RPBE//rev-vdW-DF2 predicts that Si3H8* + I* → SiH3SiH2SiH2* + HI* on the Si-terminated (10-11) surface of hexagonal MoSi2 (remark: the surface itself rearranges; the barrier may be too low, as DFT didn't follow the whole path) has an activation barrier from the separately adsorbed reactants of 1.55 eV.

rev-vdW-DF2 gives the reaction Rh(EtCp)(chd)* + O* → Rh(cyclo[CH2CHCHCHCHCH])(EtCp)* + OH* on Rh(111) precovered with 7.6 O per nm² (1.57 nm² cell, chd: 1,3-cyclohexadiene) (remark: this method missed its lab check on clean surfaces' barriers; the layer rearranges into a lower form than its reference; includes a transfer of charge that depends on the cell, and is probably overstated; the layer has a lower arrangement that the search missed; the search may have missed a lower arrangement of the layer) an activation barrier from the separately adsorbed reactants of 0.63 eV.

r²SCAN+rVV10//rev-vdW-DF2 gives the reaction Zr(CH3)Cp2Cl* + H* → ZrCp2Cl* + CH4* on Al-terminated D023-ZrAl3(110) (remark: the same calculation in rev-vdW-DF2 missed its lab check; a lower minimum lies just before the saddle) an activation barrier from the separately adsorbed reactants of 0.72 eV.

rev-vdW-DF2 predicts that the reaction NH2* + O* → NH* + OH* on the Ir(100) surface (remark: this method missed its lab check; a lower minimum lies just before the saddle) has an activation barrier from the separately adsorbed reactants of 0.30 eV.

optB88-vdW//rev-vdW-DF2 gives the reaction Mo(C6H6)(CO)3* + O* → Mo(CO)3* + cyclo[CH(O)CHCHCHCHCH]* on Mo(110) precovered with 9.1 O per nm² (1.75 nm² surface supercell) (remark: the same calculation in rev-vdW-DF2 missed its lab check on clean surfaces' barriers; the path's real top is probably higher; only an estimate, as no saddle converged) an activation barrier from the separately adsorbed reactants of 4.30 eV.

r²SCAN+rVV10//rev-vdW-DF2 predicts that the reaction Ti(Cp)* + H* → Ti* + CpH* on Si/Ti-terminated C54-TiSi2(131) (axes a < b < c) (remark: the same calculation in rev-vdW-DF2 missed its lab check; only an estimate, as no saddle converged) has an activation barrier from the separately adsorbed reactants of 2.77 eV.

r²SCAN+rVV10//rev-vdW-DF2 predicts that the reaction Ru(EtCp)2* + H* → Ru(EtCp)* + EtCpH* on Ru(10-11) (EtCpH: 1-ethylcyclopentadiene) (remark: the same calculation in rev-vdW-DF2 missed its lab check; the path may rise further; only an estimate, as no saddle converged) has an activation barrier from the separately adsorbed reactants of 1.65 eV.

RPBE//rev-vdW-DF2 predicts that the reaction of adsorbed NH3 with adsorbed Cl to form adsorbed NH2 and adsorbed HCl on the Al-terminated (10-11) facet of Ni2Al3 (remark: a lower minimum lies just before the saddle) has an activation barrier from the separately adsorbed reactants of 1.66 eV.

r²SCAN+rVV10//rev-vdW-DF2 gives the reaction Ta(CH3O)5(NH)* + H* → Ta(CH3O)4(NH)* + CH3OH* on N-terminated ε-TaN(10-11) (remark: the same calculation in rev-vdW-DF2 missed its lab check; a much lower path may exist; further bonds break past the saddle) an activation barrier from the separately adsorbed reactants of 2.21 eV.

optB88-vdW//rev-vdW-DF2 predicts that the surface step SiH4* + Cl* → SiH3* + HCl* on the Si-terminated Mo3Si(110) surface carrying 8.9 preadsorbed Cl per nm² (1.35 nm² surface supercell) (remark: the same calculation in rev-vdW-DF2 missed its lab check on clean surfaces' barriers; the layer rearranges into a higher form than its reference, and a lower one may exist) has an activation barrier from the separately adsorbed reactants of 2.24 eV and a reverse activation barrier from the separately adsorbed products of 1.73 eV.

rev-vdW-DF2 gives the reaction HfCp2N* + H* → HfCpN* + CpH* on Hf/N-terminated HfN(100) (remark: this method missed its lab check; an adsorbate's ring lies on the surface, and has nearly left its metal; the saddle is only one stage's, and another may be higher; the barrier may be far too high, as the path may not begin at the reactant's lowest pose; DFT didn't follow the whole path) an activation barrier from the separately adsorbed reactants of 2.13 eV.